At the transition-state theory on rev-vdW-DF2//r²SCAN+rVV10 level, HfCl4 adsorbed on a full inhibitor layer of bis(dimethylamino)dimethylsilane (bound by SiMe2(NMe2)2 + H* → SiC4H12N* + C2H7N; 1.9 per nm²), less one molecule per cell, on model Ru native oxide: disordered RuO2 overlayer on Ru(0001), 3.8 OH per nm² (slab cell with a surface area of 1.57 nm²) (remark: not checked against measurements; its electronic state is in doubt; one patch of a glass that a learned potential made; with estimated vibrations) shows a Arrhenius activation energy of molecular desorption (250 °C) of 1.65 eV, a log10 of the rate constant of molecular desorption in s⁻¹ (150 °C) of -0.9, a log10 of the rate constant of molecular desorption in s⁻¹ (250 °C) of 2.8 and a log10 of the rate constant of molecular desorption in s⁻¹ (350 °C) of 5.4. According to detailed balance with unit sticking on rev-vdW-DF2, O2 adsorbed on Si-terminated Mo5Si3(110) (remark: this method missed its lab check on binding energies; some starts fell apart, so it may be short-lived) has a log10 of the desorption rate constant in s⁻¹ (200 °C) of -12.6, a log10 of the desorption rate constant in s⁻¹ (300 °C) of -7.6 and a log10 of the desorption rate constant in s⁻¹ (400 °C) of -4.1. At the HSE06 on r²SCAN+rVV10 geometries level, halite-type Al0.67Sc0.33N with gadolinium replacing 2.08% of the host cations (fully relaxed Al31Sc16GdN48 supercell, one special quasi-random structure) (remark: not checked against measurements; 4f levels left out) shows a highest filled level relative to the wurtzite phase's (aligned at the anions) of 1.25 eV and a lowest empty level relative to the wurtzite phase's (aligned at the anions) of -1.03 eV. At the HSE06 ΔSCF on r²SCAN+rVV10 geometries level, a surface Al atom (bonded to 3 O, and to O of the adsorbate; 0.2 Å above the adsorbate-free surface's top heavy atom) beside intact adsorbed acetylacetone (enol) on bare α-Al2O3(0001) (coverage 0.73 per nm²) (remark: its calibration, in a metal, may not carry over; at best metastable, as a reacted form is lower) shows a core-level Al 2p3/2 binding energy (from the vacuum level of the adsorbate-free surface, calibrated to one measured line) of 79.07 eV. At the r²SCAN+rVV10 level, InMe3 adsorbed on β-Si3N4(0001) with 6.0 OH and 6.0 NH per nm² (non-dissociative adsorption, θ = 0.67 nm⁻²) (remark: not checked against measurements; the surface is metastable, as it has a lower form) shows an adsorption energy (negative if bound) of -0.81 eV. According to RPBE//rev-vdW-DF2, CCC* dissociation into C2* and C* on the Si-terminated PtSi(011) surface (lattice parameters b < a < c) (remark: the surface itself rearranges; the barrier may be too low, as DFT didn't follow the whole path) has an activation barrier from the adsorbed reactant of 2.62 eV. At the r²SCAN+rVV10 level, the reaction Si-CH3 + H2 → Si-H + CH4 of one molecule with one Si-CH3 bond in carbon-doped oxide (SiCOH) with one CH3 for every three Si (amorphous Si30C10O55H30 model) (in the cleavage product of one 1.83 Å bond selected for a low-lying TS, attacked Si originally coordinated to 3 O and 1 C, departing C to 3 H and 1 Si at 107°, 112° and 113° relative to that bond) (remark: the glass is a bond-switching model) shows a Bader charge of the attacked Si of 3.13 e and a Bader charge of the molecule's attacking H of -0.66 e. According to ωB97M-V//ωB97X-D3(BJ), the gas-phase dissociative ionization e⁻ + Rh(EtCp)(C2H4) → Rh(C2H4) + EtCp⁺ + 2 e⁻ (remark: not checked against measurements; a ground state's spin is unsure) has a thermochemical threshold energy at 0 K of 11.08 eV. According to HSE06-D3(BJ)//r²SCAN+rVV10, the reaction Ga* + 3 F* + 2 PMe3(g) → Ga vacancy + GaF3(PMe3)2(g) at a top Ga atom (originally bonded to 5 F) on fivefold-coordinated site on GaF3(01-12) (A = 2.01 nm² per surface cell) (remark: not checked against measurements) has an overall reaction energy per atom removed of 1.73 eV. At the scalar-relativistic PBE0 level, a two-atom system of uncharged Na and Tl in free space (lowest electronic state found, unrestricted calculation) (remark: unlike r2SCAN's) shows a net number of unpaired spins (2.6 Å apart) of 0.00 and a net number of unpaired spins (2.8 Å apart) of 0.00. According to r²SCAN+rVV10, the reaction [C6H6N]* + MoCl5 → Cl* + [C6H6N]MoCl4* at a full inhibitor layer of aniline (bound by aniline + OH* → C6H6N* + H2O; 3.9 per nm²) on a-Ta2O5 with a surface OH coverage of 4.7 per nm² (slab cell with a surface area of 1.27 nm²) (remark: not checked against measurements; from a constrained structure, not a true saddle; one patch of a glass that a learned potential made; the slab has a lower form; the top may be a constrained point on the way into the layer) has a transition-state energy (relative to the separated reactants) of -0.30 eV. According to RPBE + transition-state theory with r²SCAN vibrations, Si vacancy in RhSi [P213] (remark: the same calculation in r2SCAN missed its lab check on diffusion in compounds) has a log10 of the defect's own diffusion coefficient in cm²/s at 300 °C of -7.8. At the PBE0-D3(BJ)//ωB97X-D3(BJ) level, the gas-phase protolysis RhCp(CO)2 + CH3OH → Rh(CH3O)(CO)2 + CpH (remark: the same calculation in ωB97M-V missed its lab check on activation energies; the saddle lies below the separated products) shows an activation enthalpy at 298 K (from separated reactants, singlet path) of 94.0 kJ/mol. At the PBE0-D3(BJ) level, the gas-phase reaction ScCp2(OH) → ScCp2 + OH (remark: not checked against measurements) shows a bond dissociation enthalpy at 298 K of 468.8 kJ/mol and a reaction entropy at 298 K and 1 bar of 155 J/(mol K). According to optB88-vdW//rev-vdW-DF2, the reaction Rh(acac)(CO)2* → Rh(CH3C(O)CHC(CH2)O)(CO)2* + H* on Rh(111) precovered with 1.3 acac per nm² (1.57 nm² cell, acac: acetylacetonate) (remark: the same calculation in rev-vdW-DF2 missed its lab check on clean surfaces' barriers) has an activation barrier from the adsorbed reactant of 0.58 eV, an energy of the transition state relative to the gas-phase reactant of -2.72 eV and an energy of the transition state less that on the clean surface, both relative to the gas of 0.12 eV. According to B2GP-PLYP-D3(BJ)//ωB97X-D3(BJ), the gas-phase ion-pair formation e⁻ + ZrCl4(NCMe) → ZrCl4⁻ + MeCN⁺ + e⁻ (NCMe: acetonitrile) (remark: not checked against measurements) has a thermochemical threshold energy at 0 K of 11.31 eV.